{"formula": "(100)-(2×1) Si₀.₅Ge₀.₅ with a single H on each dimer atom, having adsorbed 4.9 HCl per nm²", "case": "removal of one surface atom as SiCl3(g), cell area 1.23 nm²", "xc": "HSE06//r2SCAN+rVV10", "remark": "not checked against measurements; a rebuilt layer, which a real surface needn't reach; an upper bound; one random arrangement of the alloy", "removal energy (at the easiest site found, with any ligands taken from the surface) [eV]": 2.51}
{"formula": "Si(111) bearing one H per top Si atom, following adsorption of 1.7 H per nm²", "case": "removal of one surface atom as SiH2(g), cell area 1.15 nm²", "xc": "r2SCAN+rVV10", "remark": "not checked against measurements; a rebuilt layer, which a real surface needn't reach; an upper bound", "removal energy (at the easiest site found, with any ligands taken from the surface) [eV]": 4.69}
{"formula": "initially clean Cu(111) after adsorption of 9.1 F atoms per nm²", "case": "removal of one surface atom as Cu(g), cell area 0.66 nm²", "xc": "RPBE//r2SCAN+rVV10", "remark": "not checked against measurements; an upper bound", "removal energy (at the easiest site found, with any ligands taken from the surface) [eV]": 3.04}